Calculated properties

Crystal & Space group & Method & ΔH$_f$ [eV atom⁻¹] \\
\hline
Al$_2$BP$_2$As & P3m1 & r²SCAN & -0.4 \\
Ca$_3$La$_4$ & I4/mmm & BLYP & 0.0 \\